Simulation summary

* TiS$_{2}$ (titanium disulfide) (P$\bar{3}$m1): LDA density of states within about 0.2 eV of the Fermi level 0.209 states/eV per atom, mean Fermi velocity 3.526 10⁵ m/s, shear modulus (Hill average) 41.79 GPa, Young's modulus (Hill average) 100.6 GPa, elastic constant C11 160.2 GPa, elastic constant C12 32.96 GPa
* Hf$_{2}$PtNiSn$_{2}$ (R3m), under biaxial strain of -1.5% in the (0001) plane: MACE-MPA-0 (machine-learned potential) volume 19.9 Å³/atom
* SnCdSeTe (R3m): rVV10 density 6.307 g/cm³, mean distance to the nearest neighbour 3.005 Å, lattice constant a 4.353 Å, lattice constant c 21.07 Å, mean distance from the Cd site to its 6 nearest neighbours 3.008 Å
* GeTiO$_{4}$ (P$\bar{6}$m2): LDA+U calculated band gap 4.03 eV
* Ba2ZrTiO6 (P4/mmm), at 12 GPa: PBEsol change in volume -6.018 %
* NiCu$_{2}$ (Fm$\bar{3}$m): LDA density 8.208 g/cm³, mean distance to the nearest neighbour 2.303 Å, lattice constant a 5.317 Å, mean distance from the Cu site to its 4 nearest neighbours 2.303 Å
* In$_{3}$Sn$_{2}$ (Fmmm): LAK density of states within about 0.2 eV of the Fermi level 0.476 states/eV per atom
* AlBN2 (P-4m2), +2% biaxial strain in the (110) plane, other dimensions held: HSE06 calculated smallest direct gap 4.378 eV
* WO3 (Pm-3m): rVV10 (remark: doubtful) mean electron effective mass 0.25 m_e; vs lab value: WO3 (P21/c): electron mass 0.9 m_e (298 K, approximate value)
* FeAu$_{2}$F$_{8}$ (P2$_{1}$/c): PBE+U lattice constant a 5.647 Å, lattice constant b 5.833 Å, lattice constant c 11.25 Å, β of the conventional cell 109.7 °
* InAgSi2O6 (I-42m), at 12 GPa: PBE change in volume -4.811 %
* FeCo$_{2}$Ge (Fm$\bar{3}$m), at the lattice parameters of FeCo$_{2}$In: PBE net magnetic moment 1.49 μB/atom; vs lab value: unstrained FeCo2Ge (Heusler, Fm-3m): saturation moment per atom 1.48 μB
* Zr3HfO8 (P-43m): PBEsol static dielectric constant 38.4
* HfTiV$_{2}$Si$_{4}$ (Pm), under +1.5% shear between [100] and [010]: MACE-MPA-0 (machine-learned potential) energy relative to the unstrained cell 0.971 meV/atom, shear stress 1.437 GPa
* SnGeSiN$_{4}$ (Pm): PET-OMat-S+D3(BJ) (machine-learned potential) lowest optical phonon at the zone centre (negative if imaginary) 75.76 cm⁻¹
* MoSSe, sheet, -1.5% biaxial strain in its plane: r2SCAN ionization energy 5.74 eV